* In3AlN3P [P3m1], neutral N interstitial, 32-atom cell, from the pure elements: MACE-MPA-0 (machine-learned potential) defect formation energy 1.05 eV